Computed values

At the r²SCAN with HSE06 band edges level, Al on Hf's site in HfZrO4 in P21 (in the growth that favours it most) (remark: further charges may be stable) shows a formation energy (charge +1, Fermi level at VBM) of 1.38 eV, a formation energy (charge 0, Fermi level at VBM) of 2.65 eV and a formation energy (charge -1, Fermi level at VBM) of 3.75 eV.
According to r2SCAN, Bi$_7$O$_{20}$P$_4$ in P$\bar{1}$ has a mean Bi Bader volume of 18.5 Å^3, a mean P Bader volume of 2.8 Å^3 and a mean O Bader volume of 14.3 Å^3.
At the r²SCAN+SOC level, C$_2$CrGa$_2$Ta$_3$ in P3m1 shows an orbital magnetic moment of chromium with spins along c of 0.014 μ_B and an orbital magnetic moment of chromium with spins along the a axis of 0.020 μ_B.
At the r²SCAN+rVV10 with HSE06 band edges level, Pnma IrSi(010) on Pa-3 PtAs2(110) (remark: this method failed a lab check: a barrier's change between two metals on one substrate) shows a Schottky barrier to the valence band of 0.35 eV.
At the r2SCAN level, TiPdPt in Pnma shows a main component V$_{zz}$ of the EFG tensor at Pt of -10.2 ×10²¹ V/m² and an EFG asymmetry (Pt) of 0.89.
At the r2SCAN level, NaAuC2 in P4/mmm shows an unsigned quadrupole coupling constant (QCC) of Au of 1260 MHz, a highest NQR transition frequency for Au of 630 MHz and a main component V$_{zz}$ of the EFG tensor at C of -4.47 ×10²¹ V/m².
According to r²SCAN+SOC, Cl$_3$V in P$\bar{1}$ has a vanadium orbital moment m$_{orb}$ for the [1 −0.11 −0.96] spin direction of -0.036 μ_B and a vanadium orbital moment m$_{orb}$ for the [0.65 1 0.28] spin direction of -0.036 μ_B.
At the r2SCAN level, PtTa$_2$Ti in P4$_2$/mmc shows a main component V$_{zz}$ of the EFG tensor at Pt of 5.09 ×10²¹ V/m² and an EFG asymmetry (Pt) of 0.45.
At the r²SCAN with HSE06 band edges level, a Mo antisite on the W site in ordered W$_{0.5}$Mo$_{0.5}$O$_3$ in Amm2 (in the growth that favours it most) shows an E$_{form}$ (E$_F$ at midgap) of 0.04 eV.
At the r2SCAN level, the 193Ir Mössbauer spectrum of NiIrGa in C2/m shows an Ir quadrupole splitting of 2.19 mm/s, a main component V$_{zz}$ of the EFG tensor at Ir of 14.0 ×10²¹ V/m² and an EFG asymmetry (Ir) of 0.26.
According to r²SCAN with HSE06 band edges, a Sn interstitial in HfO$_4$Sn in Cmmm (in the growth that favours it most) (remark: further charges may be stable) has a formation energy (charge +2, Fermi level at VBM) of -0.40 eV.
According to r²SCAN+SOC, CuFe$_4$Pd$_5$ in P4/mmm has a MAE per unit volume of 0.25 MJ/m³, a MAE of 0.053 meV per magnetic atom, a magnetic anisotropy field H$_K$ of 0.51 T, a magnetic hardness parameter of 0.46 and a BH_max limit of 288 kJ/m³.